| crystal | symmetry | system | method | remark | result |
|---|---|---|---|---|---|
| FrAg3S2 | P-3m1 | - | HSE06+BSE | - | electron–hole binding energy of the lowest direct excitonic state 0.553 eV; energy of the first bright exciton 2.744 eV; absorption edge at α = 10 μm⁻¹ 2.603 eV; power reflection coefficient at 589 nm 18.00 %; n(589 nm) 2.473 |
| α-cristobalite GeO₂ | P4₁2₁2, tetragonal | (100) slab, 10.0 Å film | r²SCAN | - | surface energy per unit area 0.56 J m⁻² |
| Mn1 O6 Pb1 Te1 | P312, trigonal | (112̄0) slab, 7.7 Å film | MACE-MPA-0 (machine-learned potential) | not the ground state | surface energy per unit area 0.91 J m⁻² |
| Rh2Pd | I4/mmm | - | PET-MAD-S 1.6 (machine-learned potential) | - | volume per atom 14.2 Å³/atom |
| Nb7 Rh6 | R3̄m, rhombohedral | (101̄1) slab, 13.3 Å film | r2SCAN+SOC | doubtful: it includes the strain energy of another functional's geometry | surface energy per unit area 2.63 J m⁻² |
| Br6 Ga2 Ra1 | R3, rhombohedral | two-dimensional crystal, 1 layer | HSE06+D3(BJ) | - | calculated energy gap 4.46 eV |
| Sn3Te | P4/mmm | Sb substituting for Sn (next to 4 Sn and 2 Te), 1 in 24 | r²SCAN | - | energy of substitution 0.08 eV |
| Al3 Nb5 | I4/mcm, tetragonal | (101) slab, 9.1 Å film | HSE | - | work function 4.14 eV |